Computed values

[r2SCAN+U] hexagonal Rh2Ga2FeCu3O9 in P-6m2, #187: ΔH_f = -1.32 eV atom⁻¹
[DFT-r2SCAN] orthorhombic GaAu3O4 in Cmmm, #65: ΔH_f = -0.64 eV atom⁻¹
[r2SCAN+rVV10] Cd4SiAs2Te3 in C2: ΔH_f = -0.31 eV atom⁻¹
[r2SCAN+rVV10] hexagonal BiTlLi2 in P63/mmc, #194: ΔH_f = -0.39 eV atom⁻¹
[DFT-r2SCAN] monoclinic Ru3MnCr2Ba3H18 in Cc, #9: ΔH_f = -0.34 eV atom⁻¹
[DFT-r2SCAN] triclinic WTaLiN4 in P-1, #2: ΔH_f = -0.85 eV atom⁻¹
[DFT-r2SCAN] LuPtIn in P-62m: ΔH_f = -1.09 eV atom⁻¹
[DFT-r2SCAN] LiFeAlH6 in P312: ΔH_f = -0.21 eV atom⁻¹
[DFT-PBEsol] rhombohedral Fe3VTaY in R3m, #160: ΔH_f = -0.05 eV atom⁻¹
[DFT-r2SCAN] monoclinic TaFe2Cu2AgCs2Se8 in P2, #3: ΔH_f = -0.73 eV atom⁻¹
[r2SCAN+rVV10] MgSnN2 in R-3m: ΔH_f = -0.52 eV atom⁻¹
[r2SCAN+rVV10] monoclinic TiSeF8 in P21/c, #14: ΔH_f = -2.75 eV atom⁻¹
[DFT-r2SCAN] Mg2Sc2O5 in Cm: ΔH_f = -3.40 eV atom⁻¹
[DFT-PBEsol] fluorite-type Ga2Pt in Fm-3m, #225: ΔH_f = -0.58 eV atom⁻¹
[DFT-r2SCAN] orthorhombic Co7Ge in Cmce, #64: ΔH_f = 0.04 eV atom⁻¹
[DFT-r2SCAN] cubic FeZrSb in F-43m, #216: ΔH_f = -0.43 eV atom⁻¹